Simulation summary

HSE06@PBE gives a film with its surfaces parallel to the (10-10) planes of Cd2 Mg1 O6 Zn3 (t_film ≈ 10 Å, surface ∥ parent {11-20}_hex) an electron affinity (EA) of 4.56 eV.
WC predicts that a (100) slab of O4 P1 V1 in I-4, no. 82 (5.2 Å slab) has an electron affinity (EA) of 4.97 eV.
DFT (r2SCAN) gives the (11-20) surface of rhombohedral LaAlO3 in R-3c (8.0 Å film) an electron affinity (EA) of 2.05 eV.
DFT (LDA) predicts that an atomically thin sheet of Mo2 S5 Se3 W2 in Cm, no. 8 (layer count 2) (remark: doubtful) has an electron affinity (EA) of 4.10 eV.
DFT (PBEsol) predicts that the (100) surface of In4AlP2As3 in C2 (9.4 Å film) has an electron affinity (EA) of 3.55 eV.
BLYP predicts that an atomically thin sheet of Ga6 Se5 Te1 (remark: doubtful) has an electron affinity (EA) of 3.75 eV.
DFT (PBEsol) gives a (11-20) slab of As1 Ga3 Sb2 in P3m1, no. 156 (6.3 Å slab) an electron affinity (EA) of 4.73 eV.
SCAN gives a (010) slab of As2 B3 Sb1 in Imm2, no. 44 (10.5 Å slab) an electron affinity (EA) of 4.67 eV.